{"compound": "monoclinic LiTaSe₃", "space_group": "#5", "method": "DFT (r2SCAN)", "Bader partial charge averaged over Li sites [e]": 0.90, "Bader partial charge averaged over Ta sites [e]": 1.93, "Bader partial charge averaged over Se sites [e]": -0.94}